When O vacancy in the vicinity of the a-InGaZnO₄/a-Al₂O₃ interface (6.4 Å into the amorphous InGaZnO4 from interface 1, total charge +1, reaction: H in the O vacancy → the vacancy + H on a nearby anion) is calculated with r²SCAN (remark: one path at one site in one model; may include a change elsewhere in the stack; only H's modes are counted; not checked against measurements), the ZPE correction to the forward barrier (H) is -0.076 eV, the zero-point correction to the forward migration or reaction barrier for ²H is -0.054 eV, the ΔE_ZPE,rev (H) is -0.193 eV, the ZPE(transition state) − ZPE(final state) for deuterium is -0.137 eV, the ZPE correction to ΔE_rxn with ordinary hydrogen (protium) is 0.117 eV and the ZPE correction to the reaction energy (D) is 0.083 eV.

We ran rev-vdW-DF2 on Rh grown pseudomorphically on Ag(100) (remark: the same calculation in r2SCAN+rVV10 missed its lab check on wetting) and found that its energy change per atom on transferring metal from its unstrained bulk to monolayer 1 (negative when it wets) is 1.38 eV, its energy cost per atom of growing monolayer 2 from strain-free bulk metal is -0.12 eV, its energy cost per atom of growing monolayer 3 from strain-free bulk metal is 0.15 eV, its change in surface free energy from the first ML at 0 K, with the metal chemical potential set to the bulk metal is 2.63 J/m2, its binding energy per atom of the first monolayer relative to free atoms (positive = bound) is 4.73 eV and its overlayer-to-subsurface energy difference per atom, E_sub − E_surf, for the first ML capped by one substrate layer is -0.62 eV.

When Co in solid solution in TaN (tantalum(III) nitride) (P6̄m2, hexagonal) (Δμi ≤ 0 and vacancy E_f ≥ 0 as the only bounds on the rich limits, no limits from other compounds) is calculated with optB86b-vdW on r2SCAN geometries (remark: not checked against measurements), the equilibrium interstitial diffusion activation energy Q in the Ta-rich limit, measured from its lowest-energy site is 7.12 eV and the equilibrium interstitial diffusion activation energy Q in the N-rich limit, measured from its lowest-energy site is 9.79 eV.

We ran rev-vdW-DF2 on an adlayer of NH2 on Pt(111) (1.29 nm² cell) and found that its φ (coverage 0.8 nm⁻²) is 5.44 eV, its q_Bader per adsorbate (average, 0.8 nm⁻²) is -0.12 e, its φ (coverage 3.1 nm⁻²) is 4.11 eV, its q_Bader per adsorbate (average, 3.1 nm⁻²) is -0.16 e, its φ (coverage 4.7 nm⁻²) is 3.43 eV and its q_Bader per adsorbate (average, 4.7 nm⁻²) is -0.19 e.

When the gas-phase reaction Ru(C2Me2)(CO)4 → Ru(C2Me2)(CO)3 + CO (C2Me2: 2-butyne) is calculated with r2SCAN-D4//PBE0-D3(BJ) (remark: this method missed its lab check), the bond dissociation enthalpy at 298 K is 94.5 kJ/mol.

We ran ωB97M-V//PBE0-D3(BJ) on the gas-phase reaction MoOF4 + SiH4 → Mo(O)HF3 + SiH3F (remark: not checked against measurements) and found that its reaction enthalpy at 298 K is -9.5 kJ/mol, its reaction free energy at 298 K and 1 bar is -18 kJ/mol, its reaction free energy at 500 K and 1 bar is -24 kJ/mol and its reaction free energy at 700 K and 1 bar is -30 kJ/mol.

We ran PBEsol on r2SCAN+rVV10 geometries on the anatase polymorph of TiO₂ with 4 In and 4 Ta incorporated substitutionally at Ti sites for every 8 formula units (lowest-energy config. found, stress = 0, SG P2/c, ideal anatase axes, a ≤ b) (remark: not checked against measurements) and found that its ⟨Z*aa⟩ of O is -2.40 e, its average Born effective charge of O along the b axis is -2.40 e and its site-averaged BEC of O along c is -2.31 e.

We ran r2SCAN + Landauer transport on Ti_Al substitution at the (101)[010] STGB in θ-CuAl₂ (with 1.08 solute atoms per square nanometre) (remark: this method missed its lab check on pure metals' clean boundaries; a lower structure of the clean boundary exists; may not be converged) and found that its impurity-induced excess boundary resistance (resistance × area) is 0.139 fΩ m², its Sharvin-corrected specific resistance is 0.808 fΩ m², its average reflection probability R is 44.1 % and its area-normalised Landauer conductance, G/A is 0.5459 ×10¹⁵ S/m².